Relaxed structures from a DFT study of interstitial H at the P core of the Lomer edge dislocation in InP (F-43m)

They can include metastable forms and reference structures, such as a clean host or a free molecule. Learned potentials proposed many of the starting structures, and made any amorphous part.

The defect in the dipole's cell (HIn280P280, net moment 1 μB), relaxed in r2SCAN:
561
Lattice="20.6708 -20.9767 -2.0937 20.6722 20.9767 2.0832 0 0 16.707" pbc="T T T"
In 20.752 -18.754 0.005
P 22.896 -17.25 -0.004
P 18.846 -17.113 0.028
In 25.402 -12.805 -0.006
In 21.281 -12.749 -0.001
In 17.21 -12.64 -0.001
In 13.131 -12.443 -0.004
P 27.557 -11.357 -0.007
P 19.286 -11.199 -0.004
P 23.363 -11.249 -0.005
P 11.02 -11.095 -0.004
P 15.232 -11.095 -0.004
In 8.947 -6.916 -0.002
In 13.09 -6.915 -0.004
In 17.186 -6.831 -0.004
In 21.196 -6.74 -0.006
In 25.35 -6.739 -0.006
In 29.556 -6.69 -0.007
In 33.777 -6.681 -0.008
P 11.018 -5.535 -0.004
P 6.929 -5.434 -0.002
P 15.109 -5.435 -0.004
P 19.122 -5.227 -0.005
P 23.232 -5.225 -0.006
P 27.406 -5.182 -0.007
P 35.953 -5.197 -0.009
P 31.658 -5.106 -0.007
In 9.658 -1.229 -0.003
In 12.394 -1.229 -0.006
In 33.649 -1.033 -0.008
In 5.746 -0.851 -0.002
In 1.619 -0.762 0
In 16.317 -0.848 -0.004
In 20.469 -0.766 -0.005
In 38.835 -0.791 -0.01
In 24.671 -0.735 -0.006
In 28.924 -0.656 -0.007
P 20.241 -20.201 2.082
In 23.142 -15.778 2.087
In 19.055 -15.679 2.125
P 25.294 -14.311 2.083
P 21.155 -14.21 2.097
P 17.119 -14.077 2.086
In 19.296 -9.751 2.085
In 23.368 -9.751 2.085
In 27.541 -9.812 2.084
In 11.019 -9.69 2.085
In 15.215 -9.689 2.084
P 8.919 -8.324 2.085
P 13.118 -8.322 2.084
P 17.27 -8.253 2.084
P 25.455 -8.254 2.083
P 21.313 -8.217 2.083
P 29.61 -8.229 2.086
In 11.018 -4.128 2.085
In 7.061 -4.018 2.087
In 14.978 -4.017 2.085
In 18.892 -3.764 2.083
In 23.004 -3.74 2.083
In 27.237 -3.67 2.082
In 36.122 -3.686 2.065
In 31.584 -3.607 2.116
P 9.069 -2.577 2.085
P 12.97 -2.58 2.084
P 5.254 -2.28 2.086
P 16.785 -2.28 2.084
P 20.874 -2.219 2.083
P 25.032 -2.205 2.083
P 38.33 -2.202 2.079
P 29.332 -2.118 2.085
In 8.52 2.005 2.087
In 13.541 2.004 2.084
In 4.241 2.184 2.091
In 17.831 2.18 2.084
In 22.009 2.214 2.084
In 26.092 2.255 2.086
In 33.485 2.724 2.113
In 29.91 2.768 2.098
P 11.029 3.204 2.086
P 6.479 3.613 2.087
P 15.586 3.608 2.084
P 19.853 3.716 2.084
P 23.979 3.773 2.083
P 27.804 4.076 2.084
P 35.574 4.073 2.08
P 31.717 4.45 2.071
In 8.948 8.003 2.087
In 13.102 8.002 2.085
In 17.32 8.167 2.085
In 21.45 8.204 2.083
In 25.506 8.332 2.083
In 29.586 8.527 2.08
P 11.024 9.598 2.086
P 15.162 9.62 2.085
P 19.365 9.715 2.084
P 23.43 9.776 2.083
P 27.485 9.876 2.081
In 25.524 14.144 2.082
In 17.359 14.231 2.085
In 21.511 14.237 2.083
P 23.586 15.749 2.083
P 19.471 15.754 2.084
P 33.927 -2.221 2.176
In 37.425 2.413 2.215
In 20.711 -18.755 4.174
P 22.868 -17.257 4.17
P 18.747 -17.189 4.175
In 25.4 -12.806 4.173
In 21.282 -12.746 4.185
In 17.205 -12.637 4.173
In 13.127 -12.443 4.176
P 27.555 -11.358 4.172
P 19.283 -11.198 4.173
P 23.364 -11.246 4.176
P 11.018 -11.094 4.174
P 15.227 -11.094 4.173
In 8.948 -6.917 4.174
In 13.089 -6.915 4.173
In 17.186 -6.83 4.172
In 21.197 -6.738 4.172
In 25.354 -6.734 4.171
In 29.558 -6.687 4.182
In 33.796 -6.67 4.17
P 11.018 -5.536 4.173
P 6.929 -5.435 4.175
P 15.108 -5.435 4.173
P 19.123 -5.227 4.172
P 23.233 -5.224 4.171
P 27.41 -5.179 4.172
P 35.962 -5.175 4.169
P 31.664 -5.111 4.204
In 9.652 -1.228 4.174
In 12.39 -1.227 4.171
In 1.577 -0.765 4.176
In 5.729 -0.849 4.175
In 16.317 -0.848 4.173
In 20.471 -0.766 4.172
In 24.677 -0.734 4.173
In 28.939 -0.652 4.177
In 38.711 -0.723 4.168
In 34.42 -0.631 4.187
P 7.938 0.616 4.174
P 14.107 0.614 4.173
P 3.761 0.739 4.175
P 18.287 0.736 4.172
P 22.479 0.769 4.172
P 26.686 0.836 4.172
P 36.714 0.859 4.161
P 30.565 1.371 4.175
P 32.796 1.372 4.189
In 11.027 4.799 4.175
In 6.665 5.103 4.177
In 15.392 5.099 4.173
In 19.591 5.19 4.173
In 23.707 5.238 4.172
In 27.691 5.51 4.174
In 35.686 5.517 4.173
In 31.699 5.816 4.162
P 8.928 6.439 4.176
P 13.127 6.438 4.174
P 17.435 6.661 4.173
P 21.6 6.73 4.171
P 25.594 6.899 4.171
P 29.594 7.127 4.164
P 33.794 7.142 4.168
In 11.016 11.155 4.177
In 15.166 11.168 4.174
In 19.349 11.216 4.173
In 23.416 11.223 4.171
In 27.496 11.282 4.169
P 17.259 12.718 4.175
P 25.442 12.722 4.17
P 13.091 12.753 4.178
P 21.397 12.759 4.171
In 19.699 17.235 4.176
In 23.817 17.212 4.172
P 21.834 18.762 4.168
P 20.236 -20.203 6.259
In 23.129 -15.782 6.259
In 19.017 -15.724 6.26
P 25.284 -14.316 6.258
P 21.125 -14.236 6.26
P 17.12 -14.074 6.26
In 27.544 -9.811 6.261
In 11.017 -9.689 6.262
In 15.214 -9.688 6.261
In 19.294 -9.749 6.26
In 23.373 -9.743 6.259
P 8.918 -8.323 6.263
P 13.117 -8.322 6.261
P 17.269 -8.251 6.261
P 21.313 -8.217 6.26
P 25.46 -8.25 6.26
P 29.613 -8.23 6.267
In 11.02 -4.128 6.261
In 7.063 -4.018 6.263
In 14.978 -4.017 6.262
In 18.895 -3.764 6.26
In 23.011 -3.738 6.26
In 27.257 -3.663 6.26
In 36.126 -3.658 6.258
In 31.68 -3.515 6.267
P 9.07 -2.578 6.262
P 12.97 -2.579 6.26
P 5.255 -2.28 6.263
P 16.786 -2.28 6.261
P 20.878 -2.22 6.26
P 25.041 -2.206 6.26
P 38.343 -2.2 6.252
P 29.355 -2.113 6.26
P 34.024 -2.116 6.258
In 8.509 2.004 6.263
In 13.539 2.004 6.261
In 4.22 2.182 6.265
In 17.83 2.18 6.26
In 22.008 2.214 6.261
In 26.09 2.256 6.261
In 37.304 2.266 6.265
In 29.911 2.758 6.264
In 33.471 2.765 6.272
P 11.024 3.203 6.262
P 6.465 3.609 6.263
P 15.584 3.608 6.261
P 19.852 3.716 6.261
P 23.977 3.774 6.26
P 27.805 4.072 6.26
P 35.58 4.074 6.257
P 31.689 4.471 6.257
In 8.947 8.003 6.265
In 13.102 8.002 6.263
In 17.32 8.168 6.262
In 21.45 8.205 6.26
In 25.504 8.333 6.26
In 29.585 8.524 6.253
P 11.024 9.597 6.265
P 15.162 9.621 6.263
P 19.365 9.715 6.261
P 23.429 9.777 6.259
P 27.485 9.875 6.256
In 25.526 14.143 6.259
In 17.353 14.24 6.262
In 21.513 14.236 6.26
P 23.588 15.748 6.26
P 19.475 15.753 6.263
In 20.712 -18.755 8.345
P 22.868 -17.257 8.347
P 18.747 -17.189 8.345
In 25.399 -12.807 8.344
In 21.282 -12.746 8.334
In 17.205 -12.637 8.347
In 13.127 -12.443 8.347
P 27.555 -11.361 8.345
P 19.283 -11.198 8.347
P 23.364 -11.247 8.342
P 15.227 -11.094 8.349
In 17.187 -6.83 8.35
In 21.2 -6.737 8.348
In 25.36 -6.732 8.348
In 29.581 -6.664 8.346
In 33.8 -6.66 8.345
P 19.124 -5.227 8.349
P 23.237 -5.224 8.348
P 27.417 -5.177 8.347
P 35.969 -5.175 8.345
P 31.689 -5.078 8.346
In 12.39 -1.227 8.348
In 16.317 -0.848 8.349
In 20.472 -0.766 8.348
In 24.68 -0.734 8.348
In 38.708 -0.73 8.343
In 28.949 -0.648 8.346
In 34.434 -0.648 8.345
P 14.107 0.614 8.349
P 18.288 0.736 8.348
P 22.48 0.769 8.348
P 26.689 0.836 8.348
P 36.7 0.84 8.344
P 30.574 1.372 8.347
P 32.807 1.369 8.344
In 15.391 5.099 8.35
In 19.59 5.19 8.349
In 23.705 5.239 8.348
In 27.692 5.508 8.347
In 35.695 5.514 8.344
In 31.69 5.829 8.345
P 17.435 6.661 8.35
P 21.598 6.731 8.348
P 25.594 6.898 8.348
P 29.585 7.136 8.346
P 33.797 7.136 8.345
In 19.349 11.218 8.349
In 23.417 11.223 8.348
In 27.498 11.278 8.347
P 25.444 12.719 8.347
P 21.398 12.759 8.349
In 23.82 17.212 8.348
P 21.837 18.76 8.348
P 11.018 -11.094 8.351
In 8.948 -6.917 8.352
In 13.09 -6.915 8.35
P 11.019 -5.536 8.35
P 6.93 -5.435 8.351
P 15.109 -5.434 8.35
In 9.652 -1.227 8.35
In 1.574 -0.762 8.353
In 5.728 -0.848 8.352
P 7.936 0.616 8.351
P 3.758 0.738 8.353
In 11.025 4.798 8.351
In 6.658 5.1 8.352
P 8.924 6.436 8.351
P 13.125 6.437 8.35
In 11.023 11.159 8.352
In 15.168 11.17 8.351
P 17.26 12.721 8.35
P 13.096 12.758 8.354
In 19.703 17.243 8.35
P 20.241 -20.2 10.437
In 23.142 -15.78 10.43
In 19.055 -15.679 10.394
P 25.293 -14.312 10.433
P 21.155 -14.211 10.422
P 17.119 -14.077 10.434
In 19.297 -9.751 10.435
In 23.369 -9.75 10.433
In 27.543 -9.812 10.43
In 11.02 -9.69 10.44
In 15.216 -9.689 10.437
P 8.919 -8.324 10.44
P 13.119 -8.322 10.439
P 17.271 -8.253 10.437
P 25.457 -8.254 10.434
P 21.314 -8.217 10.436
P 29.613 -8.23 10.425
In 11.02 -4.127 10.438
In 7.063 -4.017 10.439
In 14.978 -4.016 10.438
In 18.895 -3.764 10.437
In 23.011 -3.738 10.436
In 27.257 -3.663 10.434
In 36.126 -3.658 10.431
In 31.68 -3.515 10.425
P 9.07 -2.578 10.438
P 12.97 -2.578 10.437
P 5.255 -2.279 10.44
P 16.787 -2.28 10.437
P 20.878 -2.219 10.437
P 25.041 -2.206 10.436
P 38.343 -2.2 10.435
P 29.355 -2.113 10.433
P 34.024 -2.116 10.432
In 8.509 2.004 10.439
In 13.539 2.004 10.437
In 4.22 2.182 10.441
In 17.83 2.18 10.437
In 22.008 2.214 10.436
In 26.09 2.257 10.434
In 37.304 2.267 10.423
In 29.911 2.758 10.43
In 33.471 2.765 10.416
P 11.024 3.203 10.439
P 6.465 3.609 10.44
P 15.584 3.607 10.438
P 19.852 3.716 10.437
P 23.977 3.774 10.436
P 27.805 4.072 10.435
P 35.581 4.074 10.431
P 31.69 4.471 10.434
In 8.948 8.002 10.438
In 13.103 8.002 10.438
In 17.32 8.168 10.438
In 21.449 8.205 10.437
In 25.505 8.332 10.435
In 29.585 8.524 10.439
P 11.025 9.597 10.439
P 15.163 9.621 10.439
P 19.365 9.716 10.438
P 23.429 9.776 10.436
P 27.485 9.875 10.437
In 25.526 14.143 10.435
In 17.356 14.242 10.438
In 21.513 14.239 10.437
P 23.589 15.748 10.436
P 19.476 15.756 10.437
In 20.751 -18.754 12.514
P 22.895 -17.25 12.522
P 18.847 -17.113 12.492
In 25.402 -12.806 12.521
In 21.281 -12.749 12.52
In 17.21 -12.639 12.521
In 13.131 -12.443 12.528
P 27.557 -11.358 12.52
P 19.286 -11.199 12.524
P 23.364 -11.249 12.522
P 11.021 -11.095 12.529
P 15.232 -11.095 12.526
In 8.948 -6.917 12.527
In 13.091 -6.915 12.527
In 17.187 -6.831 12.526
In 21.198 -6.739 12.524
In 25.353 -6.737 12.522
In 29.558 -6.687 12.51
In 33.796 -6.67 12.521
P 11.019 -5.536 12.527
P 6.93 -5.435 12.527
P 15.109 -5.435 12.526
P 19.123 -5.227 12.525
P 23.233 -5.225 12.524
P 27.409 -5.18 12.521
P 35.961 -5.175 12.52
P 31.664 -5.111 12.487
In 9.652 -1.227 12.527
In 12.39 -1.227 12.525
In 1.577 -0.765 12.531
In 5.729 -0.848 12.529
In 16.317 -0.848 12.526
In 20.471 -0.766 12.525
In 24.677 -0.734 12.523
In 28.938 -0.652 12.516
In 38.711 -0.723 12.518
In 34.42 -0.631 12.504
P 7.938 0.616 12.528
P 14.107 0.614 12.526
P 3.761 0.739 12.531
P 18.287 0.736 12.525
P 22.479 0.769 12.525
P 26.685 0.836 12.522
P 36.714 0.86 12.527
P 30.565 1.371 12.519
P 32.796 1.371 12.499
In 11.028 4.798 12.526
In 6.665 5.102 12.526
In 15.393 5.099 12.526
In 19.591 5.19 12.525
In 23.707 5.238 12.524
In 27.691 5.51 12.521
In 35.686 5.517 12.515
In 31.699 5.816 12.529
P 8.929 6.438 12.527
P 13.127 6.437 12.527
P 17.436 6.661 12.526
P 21.6 6.73 12.525
P 25.594 6.899 12.524
P 29.594 7.127 12.528
P 33.794 7.142 12.521
In 11.022 11.159 12.526
In 15.167 11.17 12.526
In 19.349 11.218 12.526
In 23.417 11.223 12.525
In 27.497 11.282 12.524
P 17.26 12.721 12.526
P 25.443 12.722 12.524
P 13.096 12.758 12.525
P 21.399 12.759 12.525
In 19.703 17.243 12.525
In 23.82 17.212 12.524
P 21.837 18.76 12.525
P 33.926 -2.221 14.515
In 37.426 2.413 14.473
P 20.296 -20.191 14.613
In 23.146 -15.778 14.612
In 19.047 -15.685 14.614
P 25.296 -14.31 14.611
P 21.152 -14.217 14.613
P 17.122 -14.074 14.614
In 19.296 -9.752 14.614
In 23.368 -9.751 14.612
In 27.542 -9.813 14.609
In 11.019 -9.688 14.616
In 15.217 -9.69 14.614
P 8.919 -8.323 14.616
P 13.12 -8.322 14.615
P 17.271 -8.253 14.614
P 25.455 -8.255 14.611
P 21.313 -8.218 14.613
P 29.61 -8.229 14.606
In 11.019 -4.127 14.615
In 7.062 -4.018 14.615
In 14.978 -4.017 14.615
In 18.892 -3.764 14.613
In 23.004 -3.74 14.612
In 27.236 -3.67 14.611
In 36.121 -3.685 14.624
In 31.582 -3.607 14.575
P 9.069 -2.577 14.615
P 12.97 -2.58 14.612
P 5.254 -2.28 14.618
P 16.785 -2.28 14.614
P 20.874 -2.219 14.613
P 25.031 -2.205 14.613
P 38.33 -2.202 14.608
P 29.331 -2.118 14.607
In 8.52 2.005 14.615
In 13.542 2.004 14.614
In 4.241 2.184 14.615
In 17.831 2.18 14.613
In 22.009 2.214 14.613
In 26.092 2.256 14.61
In 33.485 2.723 14.575
In 29.91 2.769 14.596
P 11.029 3.204 14.615
P 6.479 3.613 14.616
P 15.586 3.608 14.615
P 19.853 3.716 14.614
P 23.98 3.773 14.613
P 27.804 4.076 14.611
P 35.574 4.073 14.608
P 31.718 4.45 14.62
In 8.948 8.003 14.615
In 13.103 8.002 14.615
In 17.321 8.168 14.615
In 21.45 8.204 14.613
In 25.506 8.332 14.613
In 29.586 8.527 14.613
P 11.025 9.597 14.614
P 15.163 9.621 14.614
P 19.366 9.715 14.614
P 23.43 9.776 14.613
P 27.485 9.876 14.613
In 25.525 14.144 14.612
In 17.353 14.24 14.614
In 21.512 14.236 14.614
P 23.587 15.749 14.612
P 19.474 15.753 14.611
P 7.948 0.618 16.705
P 14.108 0.615 16.703
H 35.876 0.637 16.696
P 3.788 0.743 16.707
P 18.287 0.736 16.702
P 22.477 0.77 16.702
P 26.682 0.835 16.701
P 37.208 1.149 16.697
P 30.531 1.388 16.7
P 32.765 1.357 16.698
In 11.028 4.799 16.704
In 6.668 5.103 16.705
In 15.393 5.099 16.703
In 19.592 5.19 16.703
In 23.708 5.238 16.702
In 27.694 5.509 16.701
In 35.699 5.512 16.698
In 31.701 5.822 16.699
P 8.93 6.44 16.704
P 13.127 6.438 16.704
P 17.436 6.661 16.703
P 21.601 6.73 16.702
P 25.596 6.898 16.701
P 29.595 7.128 16.7
P 33.803 7.136 16.698
In 11.017 11.155 16.702
In 15.166 11.168 16.703
In 19.349 11.216 16.702
In 23.417 11.223 16.702
In 27.497 11.283 16.7
P 17.259 12.718 16.701
P 25.442 12.722 16.7
P 13.091 12.754 16.701
P 21.398 12.759 16.702
In 19.699 17.235 16.699
In 23.816 17.212 16.701
P 21.834 18.762 16.705
